DFT results

compound	symmetry	theory	result
Nb5Ba16N19	No. 2	r2SCAN	bulk modulus (K) 60.7 GPa
InPt4La	No. 216	r2SCAN	shortest Pt–Pt bond length 2.70 Å; La–Pt nearest-neighbor distance 3.19 Å; Pt–In nearest-neighbor distance 3.19 Å
Co3Se4O10Cl2	C2/m	r2SCAN+U	magnetic moment per atom 0.16 μB/atom
InAg14Sb	No. 38	r2SCAN	resistivity–mean free path product along the worst axis 18.9 ×10⁻¹⁶ Ω m²
Al3AuPd2Hf3	No. 189	r2SCAN	main component Vzz of the EFG tensor at Hf -17.8 ×10²¹ V/m²; EFG asymmetry parameter η at the Hf site 0.86; magnitude of the Hf quadrupole coupling constant 1452 MHz; frequency of the uppermost Hf NQR line 286 MHz; main component Vzz of the EFG tensor at Pd 1.32 ×10²¹ V/m²; EFG asymmetry parameter η at the Pd site 0.00
Pt3Co2	No. 139	r2SCAN	occupation n_3d per Co atom 7.6; DOS-weighted average of E − EF over occupied Co 3d states -2.83 eV; occupation n_5d per Pt atom 9.0; DOS-weighted average of E − EF over occupied Pt 5d states -3.63 eV
AlTlI4	No. 14	r2SCAN+rVV10	computed Eg^dir 3.86 eV; computed Eg (with SOC) 3.15 eV
Zn5MnO10B2	No. 26	HSE06	computed energy band gap 0.19 eV
IrNpCu2O8	No. 65	r2SCAN+U	ΔE_hull 52 meV per atom; calculated density 8.00 g/cm³; DFT+SOC formation energy -1.550 eV per atom
Sc5Zn2Ga5	Immm	r2SCAN	N(EF) 0.39 per eV per atom
ZnAuCu14	No. 38	r2SCAN	average Bader volume of Cu 11.7 Å^3; average Bader volume of Au 17.6 Å^3; average Bader volume of Zn 11.2 Å^3
InCo2MnC	No. 123	r2SCAN	reflectivity at 450 nm 40 %; reflectivity at 550 nm 46 %; reflectivity at 633 nm 47 %; reflectivity at 650 nm 48 %
In2BaGe2	No. 62	r2SCAN	Ba 5d contribution to N(EF) in states per eV per Ba atom 0.055; In 5s contribution to N(EF) in states per eV per In atom 0.020; In 5p contribution to N(EF) in states per eV per In atom 0.034; Ge 4s contribution to N(EF) in states per eV per Ge atom 0.012; Ge 4p contribution to N(EF) in states per eV per Ge atom 0.11
In2AgPt2	No. 127	r2SCAN	resistivity–mean free path product along the worst axis 16.7 ×10⁻¹⁶ Ω m²
In4Ag4Ba3	No. 71	r2SCAN	Drude plasma energy ħΩ_p 3.86 eV; root-mean-square Fermi velocity 4.90 ×10⁵ m/s; electrical resistivity times electron MFP 17.7 ×10⁻¹⁶ Ω m²; ħω_p,min 3.04 eV; maximum Drude plasma frequency 4.33 eV; resistivity scaling figure of merit ρλ for the best axis 14.0 ×10⁻¹⁶ Ω m²
AgGa5Al6	C2/m	r2SCAN	free-carrier plasma energy without interband screening 9.22 eV; smallest principal value of unscreened ħω_p 8.98 eV; lowest plasmon frequency 14.71 eV; plasmonic quality factor −ε1/ε2 at 633 nm 2.2; solar energy absorption of an opaque layer 10 %; T_vis of a 10 nm film 8 %
Bi2SnLa6Te3	No. 12	r2SCAN+rVV10	cell volume per atom 35.1 Å³/atom
U3O7F	No. 38	r2SCAN+U	occupation n_6d per U atom 1.5; uranium 6d band centre (filled states only, valence band top at zero) -4.11 eV; occupation n_5f per U atom 2.5; uranium 5f band centre (filled states only, valence band top at zero) -1.77 eV; occupation n_2p per O atom 4.5; oxygen 2p band centre (filled states only, valence band top at zero) -3.03 eV
C6H2KN3O7	No. 11	r2SCAN with spin–orbit coupling	SOC-induced valence-band spin splitting 0.00 meV; k-linear spin-splitting coefficient of the valence band 0.00 eV Å; conduction-band spin splitting 0.00 meV; coefficient α of the linear-in-k spin splitting in the conduction band 0.00 eV Å
Bi2Sb2Te3	No. 166	r2SCAN+rVV10	C11 78.2 GPa; C12 22.4 GPa; C13 24.9 GPa; C33 37.3 GPa; C44 27.3 GPa; C14 15.4 GPa
Zr2BiP	P63/mmc	r2SCAN	C11 175 GPa; C12 69.9 GPa; C13 84.5 GPa; C33 190 GPa; C44 100 GPa
Ga3Au4YSr2	No. 115	r2SCAN	main component Vzz of the EFG tensor at Sr 2.26 ×10²¹ V/m²; EFG asymmetry parameter η at the Sr site 0.51; magnitude of the Sr quadrupole coupling constant 16.7 MHz; frequency of the uppermost Sr NQR line 2.72 MHz; main component Vzz of the EFG tensor at Y 6.27 ×10²¹ V/m²; EFG asymmetry parameter η at the Y site 0.00
RuCuBi2O6	No. 14	r2SCAN	formation enthalpy -1.09 eV per atom
Rb4P2Se6·4H2O	No. 58	r2SCAN shifted to the HSE06 gap	computed onset energy in excess of the band gap Eg 0.76 eV; direct-transition absorption onset at α = 10 × 10⁴ cm⁻¹ 3.73 eV; α_dir(589 nm) 0.00 per μm; ideal solar cell efficiency for a 0.5 μm thick absorber with direct absorption only 5.2 %